According to GGA-PBEsol, a Zn-on-Ga substitution in GaRu2Y5 (space group #69) (1 out of 4) has an electronic density of states near the Fermi level (within about 0.4 eV) of 0.767 states/eV per atom. At the r²SCAN level, a Zn-on-Ta substitution in TaB2 (space group #164) (1 out of 18) shows an electronic density of states near the Fermi level (within about 0.4 eV) of 0.295 states/eV per atom. According to r²SCAN, a Hf-on-Zr substitution in Ni2Zr2GeSb (space group #43) (1 out of 8) has an electronic density of states near the Fermi level (within about 0.4 eV) of 0.385 states/eV per atom. At the r2SCAN+D3(BJ)-ATM level, neutral H in an interstitial position in CuSrTeO6 (space group #149) (supercell size: 27 atoms) shows an electronic density of states near the Fermi level (within about 0.4 eV) of 0.154 states/eV per atom, a spin polarization near the Fermi level of 66.50 %, a total spin moment per cell of 4 Bohr magnetons and a maximum spin magnetic moment on a single atom of 1.009 Bohr magnetons. At the r2SCAN+D4 level, a neutral Ba vacancy (next to 3 Se and 4 Te) in BaTeSe (space group Imm2) (36-atom cell) shows an electronic density of states near the Fermi level (within about 0.4 eV) of 0.232 states/eV per atom. According to rev-vdW-DF2, Ag5Al7 (space group Pm) has an electronic density of states near the Fermi level (within about 0.4 eV) of 0.282 states/eV per atom. According to GGA-PBEsol, a neutral Pt vacancy (site 3 of 3) in La2Pt4AuSn3 (space group P-4m2) (30-atom cell) has an electronic density of states near the Fermi level (within about 0.4 eV) of 0.617 states/eV per atom. According to r2SCAN+D3(BJ)-ATM, Ir3Ru3W2 (space group #6) has an electronic density of states near the Fermi level (within about 0.4 eV) of 0.502 states/eV per atom. At the r²SCAN level, a Pb-on-In substitution in InAg3 (space group #12) (1 out of 8) shows an electronic density of states near the Fermi level (within about 0.4 eV) of 0.300 states/eV per atom. According to r²SCAN, Zn substituting for Al in Al2C (space group P63/mmc) (1 in 36) has an electronic density of states near the Fermi level (within about 0.4 eV) of 0.078 states/eV per atom. According to HSE, a neutral La antisite on the Sn site in SnLa2Ge2 (space group #127) (supercell size: 30 atoms) has an electronic density of states near the Fermi level (within about 0.4 eV) of 0.409 states/eV per atom. At the r2SCAN+rVV10 level, an Au-on-Cr substitution (4-fold site) in Cr23C6 (space group #225) (1 out of 23) shows an electronic density of states near the Fermi level (within about 0.4 eV) of 0.791 states/eV per atom. At the HISS level, a neutral Mg-on-Cu antisite in Mg7CuO8 (space group P4/mmm) (64-atom cell) shows an electronic density of states near the Fermi level (within about 0.4 eV) of 0.054 states/eV per atom. At the r²SCAN level, Co8MoNb3 (space group #8) shows an electronic density of states near the Fermi level (within about 0.4 eV) of 1.417 states/eV per atom. According to SOGGA, a neutral Sc vacancy in AlZn2Au4Sc (space group #166) (supercell size: 32 atoms) has an electronic density of states near the Fermi level (within about 0.4 eV) of 0.356 states/eV per atom. At the vdW-DF2 level, Ni7Pt4Fe5 (space group #47) shows an electronic density of states near the Fermi level (within about 0.4 eV) of 0.840 states/eV per atom, a spin polarization near the Fermi level of -51.96 % and a maximum spin magnetic moment on a single atom of 2.912 Bohr magnetons. According to HSE, a neutral Ta vacancy (site 3 of 3) in ordered Ta0.4375Nb0.5625 (space group #221) (supercell size: 32 atoms) has an electronic density of states near the Fermi level (within about 0.4 eV) of 0.968 states/eV per atom. According to r2SCAN+SOC, a Ta-on-Zr substitution (12-fold site) in ordered Zr0.75Ti0.25Rh (space group #123) (1 out of 12) has an electronic density of states near the Fermi level (within about 0.4 eV) of 0.889 states/eV per atom. According to DFT-LDA, USeTe (space group #62) has an electronic density of states near the Fermi level (within about 0.4 eV) of 2.224 states/eV per atom, a spin polarization near the Fermi level of 91.03 % and a maximum spin magnetic moment on a single atom of 1.897 Bohr magnetons. At the HISS level, TaSb (space group #198) shows an electronic density of states near the Fermi level (within about 0.4 eV) of 0.476 states/eV per atom. According to r2SCAN+SOC, ZrNb3C3 (space group R3m) has an electronic density of states near the Fermi level (within about 0.4 eV) of 0.519 states/eV per atom. According to r²SCAN, an As-on-P substitution in Y4PSe2S (space group #10) (1 out of 4) has an electronic density of states near the Fermi level (within about 0.4 eV) of 0.367 states/eV per atom. At the r2SCAN+SOC level, GaIr2Ca2Si (space group #99) shows an electronic density of states near the Fermi level (within about 0.4 eV) of 0.386 states/eV per atom. At the r²SCAN level, a neutral Ni vacancy (site 3 of 5) in Ni14CrNb (space group #123) (supercell size: 32 atoms) shows an electronic density of states near the Fermi level (within about 0.4 eV) of 1.051 states/eV per atom, a spin polarization near the Fermi level of -38.31 %, a total spin moment per cell of 16.57 Bohr magnetons and a maximum spin magnetic moment on a single atom of 2.642 Bohr magnetons.